{"compound": "clean TiN (100) facet", "system": "reaction MoCl5 → MoCl4* + Cl* at a full inhibitor layer of pyrrole (bound by pyrrole → C4H4N* + ½ H2; 3.9 per nm²), less one molecule per cell,, 1.78 nm² cell, gas at 10 Pa", "method": "transition-state theory on r²SCAN+rVV10", "remark": "not checked against measurements; from a constrained structure, not a true saddle; the inhibitors move aside, over an unknown barrier; the product can fall back, so it assumes a further step that takes 1 s; with estimated vibrations", "common logarithm of the net per-site reaction rate in s⁻¹ at 250 °C, competition from other reactions ignored": 3.8, "common logarithm of the net per-site reaction rate in s⁻¹ at 400 °C, competition from other reactions ignored": 3.2, "common logarithm of the net per-site reaction rate in s⁻¹ at 550 °C, competition from other reactions ignored": 2.7}
{"compound": "Cu2O(100) with 5.6 bridging OH per nm² (a model of copper's native oxide)", "system": "H2O adsorbed on a full inhibitor layer of aniline (bound by aniline + OH* → C6H6N* + H2O; 4.2 per nm²), 1.43 nm² cell", "method": "transition-state theory on r²SCAN+rVV10", "remark": "this method missed its lab check on layers' densities and losses", "Arrhenius activation energy of molecular desorption at 250 °C [eV]": 0.33, "log10 of the desorption prefactor of the molecularly adsorbed species in s⁻¹ at 250 °C": 15.9, "log10 of the first-order rate constant for molecular desorption in s⁻¹ at 150 °C": 11.9, "log10 of the first-order rate constant for molecular desorption in s⁻¹ at 250 °C": 12.7}
{"compound": "free pair of neutral potassium and krypton atoms", "system": "lowest electronic state found, positive if the Kr end is positive", "method": "scalar-relativistic r²SCAN", "electric dipole moment μ(r = 0.25 Å) [D]": 1.00, "electric dipole moment μ(r = 0.3 Å) [D]": 0.88, "electric dipole moment μ(r = 0.35 Å) [D]": 0.58, "electric dipole moment μ(r = 0.4 Å) [D]": 0.97, "electric dipole moment μ(r = 0.45 Å) [D]": -0.54, "electric dipole moment μ(r = 0.5 Å) [D]": -0.63}
{"compound": "quartz (silicon dioxide)", "space_group": "#154", "system": "Pt interstitial defect, charge -1, spin 1/2, about C1 symmetry, nucleus: O with 2 Si at 1.62 to 1.63 Å and 1 Pt at 2.34 Å, 2.34 Å from the atom with the most spin", "method": "DD-PBE0 on HSE06 geometries", "remark": "this charge is never the stable one", "isotropic part of the ¹⁷O hyperfine tensor [MHz]": -24.7, "¹⁷O axial hyperfine parameter b with A∥ = a + 2b [MHz]": -3.24, "eQV_zz/h at the ¹⁷O nucleus [MHz]": -5.49, "atomic spin population (Voronoi partitioning) [electrons]": 0.028}
{"compound": "(100) face of MgO with no preadsorbed species", "system": "etch step COF2(g) → COF (on 1 Mg and 1 O) + F (on 2 Mg) (COF2 breaking its C-F bond), 1.41 nm² cell", "method": "r²SCAN+rVV10", "remark": "the saddle covers only a later part of the step; the saddle may be that of another motion", "scissile F–C bond length in the transition structure [Å]": 3.29}
{"compound": "amorphous InGaZnO4 of low density (5.53 g/cm³)", "system": "In atom (bonded to 6 O; 3.62 Å from the defect) at an O vacancy holding two H (charge +2; as one H on metal and a hydroxyl; the missing O was bonded to 2 In and 2 Zn; nearest metals In at 1.9 Å, In at 2.1 Å, Zn at 2.4 Å, Zn at 3.1 Å and Ga at 3.6 Å)", "method": "HSE06 on r²SCAN geometries", "remark": "such values missed their lab check, which had only other elements; a learned potential made the glass", "quadrupole coupling constant C_Q of ¹¹⁵In [MHz]": 126}
{"compound": "Ru (ruthenium metal)", "space_group": "#194", "system": "N–N interstitial–interstitial complex, 96-site supercell, 2.58 Å apart, sharing 3 host neighbours, each N beside 6 Ru", "method": "RPBE on rescaled r²SCAN geometries", "remark": "not checked against measurements", "binding energy (positive for attraction) [eV]": -0.281}
{"compound": "gaseous SiF3(OCH2CF3)⁺", "system": "doublet, cation of: trifluoro(2,2,2-trifluoroethoxy)silane", "method": "ωB97X-D3(BJ)", "Si Hirshfeld charge [e]": 0.75, "Hirshfeld charge q per single-atom F ligand on the central Si [e]": -0.14, "Hirshfeld charge on the 2,2,2-trifluoroethoxo ligand [e]": 0.66, "Hirshfeld Nα − Nβ for the Si atom": 0.01, "Hirshfeld spin population per terminal F on the central Si": 0, "Hirshfeld spin population on the 2,2,2-trifluoroethoxo ligand": 0.98}
{"compound": "m-hafnium dioxide", "system": "vacancy-C pair (V_O–C_O), charge 0, on the O site with 3 Hf at 2.04 to 2.14 Å and the O site with 4 Hf at 2.14 to 2.25 Å", "method": "DFT-r2SCAN", "Bader charge of one Hf atom 5.0 Å from the defect center [e]": 2.65, "Bader charge of one O atom 5.1 Å from the defect center [e]": -1.34}
{"compound": "interstitial Ti inside the layer in free-standing monolayer 2H-WSe2", "method": "dielectric-dependent range-separated hybrid r²SCAN", "stable charge state at midgap Fermi level [e]": 0.00, "highest stable charge state [e]": 1, "minimum stable defect charge q_min [e]": -1}
{"compound": "wz-Al0.75Sc0.25N with a cation-site In concentration of 4.17%", "system": "stress-free, one quasi-random Al34Sc12In2N48 cell, single domain", "method": "DFT (LDA)", "remark": "the same calculation in r2SCAN+rVV10 missed its lab check", "piezoelectric strain coefficient d33 [pm/V]": 16.9, "piezoelectric strain coefficient d31 [pm/V]": -6.4, "piezoelectric strain coefficient d15 [pm/V]": -3.2, "piezoelectric strain coefficient d33,f of a laterally clamped film, along c [pm/V]": 9.74}
{"compound": "RhCl(PF3)2 adsorbed on Rh(111) precovered with 6.4 Cl per nm²", "system": "1.57 nm² cell", "method": "r²SCAN+rVV10//rev-vdW-DF2", "remark": "the same calculation in rev-vdW-DF2 missed its lab check on clean surfaces; the slab's lower magnetic state isn't used", "adsorbate binding energy (negative = attractive) [eV]": -2.14}
{"compound": "Ni at the Cu(111)/TiN(111) coincidence interface with N-terminated TiN", "system": "one solute atom per 0.66 nm², matched at 4:3 surface cells, rotated by 30°, TiN strained by -2.4% and -2.4%", "method": "DFT-r2SCAN", "remark": "this method missed its lab check; an idealized interface, with no sites tried inside the TiN", "ΔW_sep per solute atom (Rice-Wang), solute on the Cu fracture surface, negative for embrittlement [eV]": 0.10, "segregation-induced change in ideal work of fracture per unit area, solute ending up on the Cu fracture surface [J/m2]": 0.02}
{"compound": "C", "space_group": "Fd-3m", "system": "Mg on C's site", "method": "r²SCAN with HSE06 band edges", "maximum stable charge state [e]": 1, "lowest stable charge state q [e]": -2}
{"compound": "4H-SiC", "space_group": "P63mc", "system": "Y on C's site, 4H polytype, quasi-cubic (k) C site, charge +3, Y relaxed off the site, like an interstitial beside a vacancy", "method": "DFT-PBEsol", "remark": "from a small supercell, whose images affect the defect strongly; sensitive to a small gap between the defect's levels", "radial force constant for the shortest Y–Si contact (counting Si atoms neighbouring Y or its unrelaxed site) [eV/Å²]": 14.1, "Y–Si stretching force constant for the 2nd nearest Si atom among the neighbors of Y and of its initial site [eV/Å²]": 16.2, "Y–C stretching force constant for the 2 nearest C atoms among the neighbors of Y and of its initial site [eV/Å²]": 5.6, "longitudinal spring constant between yttrium and its 3rd through 4th nearest silicon atoms among the neighbors of its relaxed and initial positions [eV/Å²]": 5.3}
{"compound": "diffusion of the Al vacancy along the Σ5 (310)[001] symmetric tilt grain boundary in CsCl-type NiAl", "method": "RPBE", "remark": "not checked against measurements", "migration barrier along [001] [eV]": 1.02, "migration barrier along [1-30] [eV]": 2.38, "lowest-direction migration energy relative to bulk [eV]": -0.63, "migration barrier in the easiest direction minus the bulk's, plus the segregation energy [eV]": -1.36}
{"compound": "amorphous 1:3:2 indium-gallium-zinc oxide", "system": "Ga atom (bonded to 4 O; to 5 O without the defect; 3.84 Å from the defect) at an O vacancy (charge +2; the missing O was bonded to 2 In, 1 Ga and 1 Zn; nearest metals Ga at 2.1 Å, In at 2.3 Å, Zn at 2.5 Å, In at 2.7 Å and Ga at 3.6 Å)", "method": "DFT-r2SCAN", "remark": "not checked against measurements; a learned potential made the glass; includes a lasting rearrangement of the glass; without the cell's charged background, about 0.2 eV higher per unit of positive charge; with the core hole its sign may differ", "initial-state Ga 1s core-level binding energy shift relative to the Ga average in the defect-free film [eV]": -0.46, "defect-induced initial-state shift in the Ga 1s binding energy of the same atom [eV]": 0.06}
{"compound": "surface-bound SiH3N(CH3)2 on (210)-oriented HfSi (silicon termination, axial lengths b < c < a)", "method": "detailed balance with unit sticking on optB88-vdW//rev-vdW-DF2", "remark": "the same calculation in rev-vdW-DF2 missed its lab check on binding energies", "desorption rate constant at 200 °C, log10(k/s⁻¹)": 0.6, "desorption rate constant at 300 °C, log10(k/s⁻¹)": 3.7, "desorption rate constant at 400 °C, log10(k/s⁻¹)": 5.9}
{"compound": "polar orthorhombic (Pca21) ZrO2 with Mg on 9.38% of the cation sites and compensating vacancies on 4.69% of the O sites", "system": "stress-free, one quasi-random Zr29Mg3O61 cell", "method": "DFT-r2SCAN", "remark": "a more distorted form of the stress-free polar phase is lower", "⟨ε^S⟩, static relative permittivity": 27.8, "εa at fixed strain (static, long axis)": 21.5, "constant-strain static dielectric constant, b-axis component": 26.4, "static dielectric constant parallel to the polarization axis c at constant strain": 35.6}
{"compound": "Ge•(Si₂Ge) dangling bond near the relaxed Si0.25Ge0.75(001)/SiO2 boundary", "system": "0.9 Å into the Si0.25Ge0.75 from interface 1, total charge 0, reaction: Ge• + H2 → Ge-H + H", "method": "r²SCAN + transition-state theory with a kT/h prefactor", "remark": "one path at one site in one model; the released atom ends up bonded, not free; the same calculation in HSE06 missed its lab check", "log10(k_forward [s⁻¹]), ZPE included, at 125 °C": 5.8, "log10(k_forward [s⁻¹]), ZPE included, at 400 °C": 9.0}
{"compound": "antiparallel bilayer of MoSe2 on WSe2 sliding from AbA BaB to AbA CbC stacking", "system": "sites lettered from the bottom, anions in capitals, strained to a common lattice", "method": "DFT (LDA)", "remark": "not checked against measurements; the LDA lacks long-range dispersion", "interlayer binding energy (BE) for the stacking sequence AbA BaB [meV/Å^2]": 13.66}
{"compound": "Si(100)-(2×1):F with one F per dimer atom", "system": "etch step (*Si)2(*SiF)Si• + XeF2(g) → (*Si)2(*SiF)SiF + XeF(g) (the dangling bond taking F from XeF2), 1.18 nm² cell", "method": "r²SCAN+rVV10", "remark": "this method missed its lab check on barriers; no saddle was found; semilocal DFT tends to lower or remove radicals' barriers; the barrier from the intact adsorbed state is unknown", "energy barrier measured from the path's initial state [eV]": 0.00, "max(E_later − E_earlier) over all pairs of states on the reaction pathway, desorption included [eV]": 0.13}
{"compound": "Ta(NH2)Cl3* + H* → Ta(NH2)Cl2* + HCl* on the N-terminated ε-TaN(10-11) surface", "method": "RPBE//rev-vdW-DF2", "remark": "the saddle is mainly another motion than the bond's breaking; a reactant or product has no intact minimum", "activation barrier from reactants adsorbed at infinite separation [eV]": 2.82}
{"compound": "gas-phase ion-pair formation e⁻ + ZnMe(iBu) → Zn(iBu)⁺ + CH3⁻ + e⁻", "method": "PBE0-D3(BJ)//ωB97X-D3(BJ)", "remark": "not checked against measurements", "reaction threshold energy from thermochemistry at 0 K [eV]": 9.79}
{"compound": "polar Pca2₁ phase of ZrO2 with 3.12 cat.% Y and F on 1.56% of anion sites", "system": "stress-free, one quasi-random Zr31YO63F cell", "method": "DFT-HSE06", "remark": "not checked against measurements", "lattice constant a [Å]": 5.276, "lattice constant b [Å]": 5.066, "c-axis lattice constant [Å]": 5.096}
{"compound": "the reaction AlH(CH3)Cl* → Al(CH3)Cl* + H* on Al-terminated Al3Ti(110)", "method": "harmonic transition-state theory on RPBE//rev-vdW-DF2", "log10(kf/s⁻¹) at 200 °C": 10.1, "log10(kf/s⁻¹) at 300 °C": 10.8, "log10(kf/s⁻¹) at 400 °C": 11.2, "common logarithm of the rate constant of the back reaction in s⁻¹ per site, at 300 °C and unit coverages": 10.9, "log10 γ at 300 °C, γ = reaction probability per gas-surface collision": 0.0}
{"compound": "thermal Mo ALD on Mo(110) (Mo(acac)3 + Al(CH3)3)", "system": "doses: 10 Pa for 2 s then 100 Pa for 10 s, with 5 s purges, acac: acetylacetonate", "method": "a mean-field microkinetic model on rev-vdW-DF2 (worse than guessing on published processes)", "remark": "this model missed its lab check; the precursor already loosens a ligand as it lands; the model has no sink for the precursor's carbon, so any that stays limits growth; no growth of Mo, with solid C favoured; that may be false, as this functional puts deposition too far uphill", "net Mo gain per ALD cycle at a substrate temperature of 100 °C [atoms/nm²]": 0.00, "net Mo gain per ALD cycle at a substrate temperature of 200 °C [atoms/nm²]": 0.00}
{"compound": "O⁻ + ZrF⁺ ion-pair channel of gas-phase ZrOF under electron impact", "method": "B2GP-PLYP-D3(BJ)//ωB97X-D3(BJ)", "remark": "not checked against measurements", "reaction threshold energy from thermochemistry at 0 K [eV]": 13.17}
{"compound": "β-gallia", "system": "N-F pair (N_O–F_O), charge +1, spin 1/2, on the O site with 3 Ga at a mean 1.91 Å and the O site with 3 Ga at a mean 1.87 Å, about C1 symmetry, nucleus: O with 3 Ga at 1.84 to 1.97 Å, 2.69 Å from the atom with the most spin", "method": "DD-PBE0 on HSE06 geometries", "isotropic part of the ¹⁷O hyperfine tensor [MHz]": -19.9, "¹⁷O axial hyperfine parameter b with A∥ = a + 2b [MHz]": -8.76, "eQV_zz/h at the ¹⁷O nucleus [MHz]": 5.53, "atomic spin population (Voronoi partitioning) [electrons]": 0.049}
{"compound": "monoclinic zirconium oxide", "system": "Ti replacing Zr", "method": "DFT-r2SCAN", "remark": "this charge state isn't settled", "Q_Bader(Ti), q = +2 [e]": 2.34}
{"compound": "single Na adatom on a freestanding 1T-HfS2 monolayer", "method": "DFT-HSE06", "remark": "depends on the cell's size; not checked against measurements", "formation enthalpy of the neutral defect with respect to bcc Na [eV]": -1.03}
{"compound": "vacancy-compensated Ca-doped Pca2₁ Hf0.5Zr0.5O2, Ca on 3.12% of cation sites and vacancies on 1.56% of O sites", "system": "(001) film at 0% biaxial strain, one quasi-random Zr16Hf15CaO63 cell, lowest unconstrained path found for polarization reversal in 32 formula units", "method": "DFT-r2SCAN", "remark": "not checked against measurements", "energy barrier for polarization reversal [meV per formula unit]": 36.8}